DFT results

crystal, symmetry, system, functional, result
LaNbO4(010) slab, No. 13, thickness t = 11.3 Å, r²SCAN, EA 3.03 eV
Hf3Pt2Se10, C2/m, -, SevenNet-0+D3(BJ) (machine-learned potential), cell volume per atom 22.4 Å3/atom